DFT results

At the r2SCAN level, TiAuZn2 in F-43m, No. 216 shows a Ti 3d electron count per atom (filled states) of 3.3, a titanium 3d band centre (filled states only, Fermi level at zero) of -2.23 eV, an Au 5d electron count per atom (filled states) of 9.6, a gold 5d band centre (filled states only, Fermi level at zero) of -5.83 eV, a Zn 3d electron count per atom (filled states) of 10 and a zinc 3d band centre (filled states only, Fermi level at zero) of -8.01 eV.
According to r2SCAN, Ba2Pd3AgGa4 in P-4m2, No. 115 has a Ga 4s electron count per atom (filled states) of 1.4, a gallium 4s band centre (filled states only, Fermi level at zero) of -6.15 eV, a Ga 4p electron count per atom (filled states) of 2.2 and a gallium 4p band centre (filled states only, Fermi level at zero) of -2.49 eV.
At the r2SCAN+rVV10 level, LiAgHgI4 in I-4, No. 82 shows an Ag 4d electron count per atom (filled states) of 9.9, a normalized first moment of the occupied Ag 4d projected density of states about the VBM of -2.61 eV, a Hg 5d electron count per atom (filled states) of 10, a normalized first moment of the occupied Hg 5d projected density of states about the VBM of -6.31 eV, an I 5p electron count per atom (filled states) of 5.5 and a normalized first moment of the occupied I 5p projected density of states about the VBM of -1.79 eV.
At the r2SCAN level, Hf3Ni2Rh2As4 in Pm shows an As 4s electron count per atom (filled states) of 1.5, an arsenic 4s band centre (filled states only, Fermi level at zero) of -12.10 eV, an As 4p electron count per atom (filled states) of 3.7 and an arsenic 4p band centre (filled states only, Fermi level at zero) of -4.32 eV.
At the r2SCAN level, KBiTe2O8 in C2/c, No. 15 shows a Te 5s electron count per atom (filled states) of 0.7, a normalized first moment of the occupied Te 5s projected density of states about the VBM of -10.00 eV, a Te 5p electron count per atom (filled states) of 1.3, a normalized first moment of the occupied Te 5p projected density of states about the VBM of -5.73 eV, an O 2p electron count per atom (filled states) of 5.0 and a normalized first moment of the occupied O 2p projected density of states about the VBM of -2.63 eV.
At the r2SCAN+rVV10 level, RbKPtSe2 in Imm2, No. 44 shows a Se 4p electron count per atom (filled states) of 4.8 and a normalized first moment of the occupied Se 4p projected density of states about the VBM of -2.64 eV.
According to r2SCAN, Pd5Pt2Ag2 in P-1, No. 2 has a Pd 4d electron count per atom (filled states) of 9.3, a palladium 4d band centre (filled states only, Fermi level at zero) of -2.33 eV, a Pt 5d electron count per atom (filled states) of 9.0, a platinum 5d band centre (filled states only, Fermi level at zero) of -2.87 eV, an Ag 4d electron count per atom (filled states) of 9.8 and a silver 4d band centre (filled states only, Fermi level at zero) of -4.21 eV.
At the r2SCAN level, Sc2HfCuAu2Zn3 in Amm2 shows an Au 5d electron count per atom (filled states) of 9.5, a gold 5d band centre (filled states only, Fermi level at zero) of -5.61 eV, a Zn 3d electron count per atom (filled states) of 10 and a zinc 3d band centre (filled states only, Fermi level at zero) of -7.29 eV.
At the r2SCAN+rVV10 level, NaSr2Cd2Sb3 in Pnma, No. 62 shows a Cd 4d electron count per atom (filled states) of 10, a normalized first moment of the occupied Cd 4d projected density of states about the VBM of -9.13 eV, a Sb 5s electron count per atom (filled states) of 1.8, a normalized first moment of the occupied Sb 5s projected density of states about the VBM of -8.97 eV, a Sb 5p electron count per atom (filled states) of 4.7 and a normalized first moment of the occupied Sb 5p projected density of states about the VBM of -1.93 eV.
At the r2SCAN level, Y2ScIn2 in Immm shows an In 5p electron count per atom (filled states) of 2.6 and an indium 5p band centre (filled states only, Fermi level at zero) of -1.64 eV.
At the r2SCAN level, LaPd5Ag2 in I4/mmm shows a La 5d electron count per atom (filled states) of 2.1, a lanthanum 5d band centre (filled states only, Fermi level at zero) of -2.91 eV, a La 4f electron count per atom (filled states) of 0.3, a lanthanum 4f band centre (filled states only, Fermi level at zero) of -2.20 eV, a Pd 4d electron count per atom (filled states) of 9.4 and a palladium 4d band centre (filled states only, Fermi level at zero) of -2.35 eV.
At the r2SCAN level, V2Ni8As in C2/m, No. 12 shows a V 3d electron count per atom (filled states) of 3.9, a vanadium 3d band centre (filled states only, Fermi level at zero) of -2.47 eV, a Ni 3d electron count per atom (filled states) of 8.8, a nickel 3d band centre (filled states only, Fermi level at zero) of -2.20 eV, an As 4s electron count per atom (filled states) of 1.7 and an arsenic 4s band centre (filled states only, Fermi level at zero) of -12.57 eV.
According to r2SCAN, Ni3N in P6322, No. 182 has a Ni 3d electron count per atom (filled states) of 8.7, a nickel 3d band centre (filled states only, Fermi level at zero) of -2.05 eV, a N 2p electron count per atom (filled states) of 4.2 and a nitrogen 2p band centre (filled states only, Fermi level at zero) of -7.34 eV.
At the r2SCAN level, Y2Si3 in Imm2 shows an Y 4d electron count per atom (filled states) of 2.2, an yttrium 4d band centre (filled states only, Fermi level at zero) of -2.42 eV, a Si 3p electron count per atom (filled states) of 2.9 and a silicon 3p band centre (filled states only, Fermi level at zero) of -3.13 eV.
At the r2SCAN level, La5Ni2Ge in I4/mcm shows a Ge 4s electron count per atom (filled states) of 1.4, a germanium 4s band centre (filled states only, Fermi level at zero) of -8.00 eV, a Ge 4p electron count per atom (filled states) of 3.0 and a germanium 4p band centre (filled states only, Fermi level at zero) of -1.83 eV.
At the r2SCAN level, Ca2Ni4AlGe3 in P-4m2, No. 115 shows a Ge 4p electron count per atom (filled states) of 3.3 and a germanium 4p band centre (filled states only, Fermi level at zero) of -3.27 eV.